W3MoO12 (space group P4mm); PET-MAD-S 1.6 (machine-learned potential) (remark: without LO-TO splitting); highest optical phonon frequency at Γ 1032 1/cm
tetragonal CoLa2O4 (space group I4/mmm); DFT (PBE); unit-cell parameter a 3.823 Å; c 12.84 Å; density 7.096 g/cm^3; mean nearest-neighbour distance 2.150 Å; minimum distance from La to its nearest neighbors 2.351 Å; longest center-to-vertex distance in the La coordination polyhedron 2.757 Å